First-principles data

| compound | space group | case | method | remark | d_NN(Li–Ge) at q = -1 [Å] | Li off-site displacement, q = -1 [Å] |
|---|---|---|---|---|---|---|
| diamond-cubic Ge | Fd-3m | Li on Ge's site | r2SCAN | this charge state isn't settled | 2.33 | 0.34 |